Calculated properties

Formula & Symmetry & Case & Functional & Result \\
\hline
RbK4F5 & - & (110) film, about 11 Å thick ({321} on the underlying cubic axes), with Na for the outermost K & HISS & calculated energy band gap 7.12 eV \\
tetragonal HgCuAgGeTe$_4$ & I$\bar{4}$ & Ge-site Ga (Ga$_{\mathrm{Ge}}$), 1-in-4 replacement & HSE06 hybrid DFT & substitution energy E$_{sub}$ -0.52 eV \\
orthorhombic Pd$_3$HfSc$_2$Ge$_3$ & Amm2 & - & r2SCAN meta-GGA & density of states within about 0.4 eV of the Fermi energy 0.510 states/eV per atom \\
(11$\bar{2}$0)-oriented rhombohedral AlCoTi$_2$ surface & R3m & t$_{film}$ = 8.5 Å & DFT (PBEsol) & surface energy per unit area 1.73 J m-2 \\